First-principles data

| crystal | space group | method | CIELAB lightness L* | a* | CIELAB b* | CIELAB chroma |
|---|---|---|---|---|---|---|
| tetragonal Mo3V4Ti | P4/mmm, #123 | DFT-r2SCAN | 81 | -1 | 2 | 3 |